Simulation summary

the study of a defect (r²SCAN+rVV10, along one configuration coordinate) run on Mg3ZnSe4 (magnesium zinc selenide) in Pmn2_1, no. 31, Li_Mg finished: width of the acceptor-related luminescence band at room temperature = 0.45 eV, defect Huang-Rhys factor S = 26.5
the study of a defect (r²SCAN, along one configuration coordinate) run on CdBe2S3 (cadmium beryllium sulfide) in Cmc2_1, no. 36, Li_Be finished: width of the acceptor-related luminescence band at room temperature = 0.44 eV, defect Huang-Rhys factor S = 10.9
the study of a defect (r²SCAN+rVV10, along one configuration coordinate) run on wurtzite MgTe, Sb_Te finished: width of the acceptor-related luminescence band at room temperature = 0.35 eV, defect Huang-Rhys factor S = 14.6
the study of a defect (r²SCAN, along one configuration coordinate) run on Cu4TiS4 (copper titanium sulfide) in I-42m, no. 121, P_S finished: width of the acceptor-related luminescence band at room temperature = 0.13 eV
the study of a defect (r²SCAN+rVV10, along one configuration coordinate) run on Li2Mg2Hg3Al2S9 in Cm, no. 8, P_S finished: width of the acceptor-related luminescence band at room temperature = 0.35 eV, defect Huang-Rhys factor S = 11.8
DFT-r2SCAN run on La3WO6Cl3 in P6_3/m, no. 176, N_O finished: width of the acceptor-related luminescence band at room temperature = 0.70 eV, defect Huang-Rhys factor S = 24.4
the study of a defect (r²SCAN+rVV10, along one configuration coordinate) run on ZnBe2SeS2 in Cmc2_1, no. 36, P_S finished: width of the acceptor-related luminescence band at room temperature = 0.39 eV, defect Huang-Rhys factor S = 8.1
the study of a defect (r²SCAN+rVV10, along one configuration coordinate) run on Sr3Po2Br2 in R-3m, Rb on Sr's site finished: width of the acceptor-related luminescence band at room temperature = 0.37 eV, defect Huang-Rhys factor S = 28.2
r²SCAN+rVV10 run on AlSeI in Pnma, no. 62, Be_Al finished: width of the acceptor-related luminescence band at room temperature = 0.37 eV
the study of a defect (r²SCAN+rVV10, along one configuration coordinate) run on Zn3BeS4 in P-43m, P on S's site finished: width of the acceptor-related luminescence band at room temperature = 0.35 eV, defect Huang-Rhys factor S = 9.3
the study of a defect (r²SCAN, along one configuration coordinate) run on CuMg2AlS4 (copper magnesium aluminum sulfide) in Pmn2_1, no. 31, Ni_Cu finished: width of the acceptor-related luminescence band at room temperature = 0.32 eV, defect Huang-Rhys factor S = 6.7
the study of a defect (r²SCAN+rVV10, along one configuration coordinate) run on Cs3Ag3Sb2 (cesium silver antimonide) in R-3m, no. 166, Pd_Ag finished: width of the acceptor-related luminescence band at room temperature = 0.29 eV, defect Huang-Rhys factor S = 33.9
the study of a defect (r²SCAN+rVV10, along one configuration coordinate) run on Se2S7 in P3_1, no. 144, As_Se finished: width of the acceptor-related luminescence band at room temperature = 0.23 eV, defect Huang-Rhys factor S = 7.1
the study of a defect (r²SCAN+rVV10, along one configuration coordinate) run on CuAlTe2 (copper aluminum telluride) in I-42d, no. 122, Ni_Cu finished: width of the acceptor-related luminescence band at room temperature = 0.23 eV, defect Huang-Rhys factor S = 9.0
the study of a defect (r²SCAN, along one configuration coordinate) run on InAlS3 (indium aluminum sulfide) in P6_1, no. 169, Be_Al finished: width of the acceptor-related luminescence band at room temperature = 0.46 eV, defect Huang-Rhys factor S = 19.1
the study of a defect (r²SCAN, along one configuration coordinate) run on NaLi2AlS3 (sodium lithium aluminum sulfide) in Pnma, no. 62, P_S finished: width of the acceptor-related luminescence band at room temperature = 0.50 eV, defect Huang-Rhys factor S = 16.2
the study of a defect (r²SCAN, along one configuration coordinate) run on KTlSe2 (potassium thallium selenide) in I4/mcm, no. 140, As_Se finished: width of the acceptor-related luminescence band at room temperature = 0.30 eV, defect Huang-Rhys factor S = 26.3
r²SCAN+rVV10 run on InTeI in P2_1/c, no. 14, Zn_In finished: width of the acceptor-related luminescence band at room temperature = 0.54 eV, defect Huang-Rhys factor S = 103.4
the study of a defect (r²SCAN, along one configuration coordinate) run on LaAu3O6 (lanthanum gold oxide) in C2/c, no. 15, N_O finished: width of the acceptor-related luminescence band at room temperature = 0.34 eV, defect Huang-Rhys factor S = 7.1
the study of a defect (r²SCAN+rVV10, along one configuration coordinate) run on wurtz-stannite Li2CdSiS4, P_S finished: width of the acceptor-related luminescence band at room temperature = 0.45 eV, defect Huang-Rhys factor S = 13.5
the study of a defect (r²SCAN, along one configuration coordinate) run on KCuZnTiS4 in Ama2, no. 40, P_S finished: width of the acceptor-related luminescence band at room temperature = 0.35 eV, defect Huang-Rhys factor S = 11.6
the study of a defect (r²SCAN+rVV10, along one configuration coordinate) run on Si2PNCl2 in P3, no. 143, S_Cl finished: width of the acceptor-related luminescence band at room temperature = 0.46 eV, defect Huang-Rhys factor S = 10.2
the study of a defect (r²SCAN+rVV10, along one configuration coordinate) run on α-AgSbS2 in C2/c, no. 15, Pd_Ag finished: width of the acceptor-related luminescence band at room temperature = 0.37 eV, defect Huang-Rhys factor S = 32.5
the study of a defect (r²SCAN, along one configuration coordinate) run on Li4Cu6Mg2As4S13 in I-42m, no. 121, Ni_Cu finished: width of the acceptor-related luminescence band at room temperature = 0.34 eV, defect Huang-Rhys factor S = 17.6
the study of a defect (r²SCAN, along one configuration coordinate) run on Li2NbPN4 in Pc, no. 7, C_N finished: width of the acceptor-related luminescence band at room temperature = 0.55 eV, defect Huang-Rhys factor S = 7.6
the study of a defect (r²SCAN+rVV10, along one configuration coordinate) run on Cs2AgI3 (cesium silver iodide) in Pnma, no. 62, Te_I finished: width of the acceptor-related luminescence band at room temperature = 0.34 eV, defect Huang-Rhys factor S = 41.6
the study of a defect (r²SCAN, along one configuration coordinate) run on AgBe2AlS4 in I-4, P on S's site finished: width of the acceptor-related luminescence band at room temperature = 0.34 eV, defect Huang-Rhys factor S = 5.5
the study of a defect (r²SCAN+rVV10, along one configuration coordinate) run on LiMgCdAlS4 in Pc, no. 7, P_S finished: width of the acceptor-related luminescence band at room temperature = 0.48 eV, defect Huang-Rhys factor S = 18.5
r²SCAN+rVV10 run on Rb2AsI5 in I4mm, no. 107, Te_I finished: width of the acceptor-related luminescence band at room temperature = 0.38 eV
the study of a defect (r²SCAN, along one configuration coordinate) run on NaCuHgHfO4 in P2/m, no. 10, Ni_Cu finished: width of the acceptor-related luminescence band at room temperature = 0.49 eV, defect Huang-Rhys factor S = 9.7
r²SCAN+rVV10 run on NaAlI4 (sodium aluminum iodide) in Pnma, no. 62, Te_I finished: width of the acceptor-related luminescence band at room temperature = 0.54 eV
the study of a defect (r²SCAN+rVV10, along one configuration coordinate) run on ZnBe2Te3 (zinc beryllium telluride) in P6_1, no. 169, Sb_Te finished: width of the acceptor-related luminescence band at room temperature = 0.28 eV, defect Huang-Rhys factor S = 4.5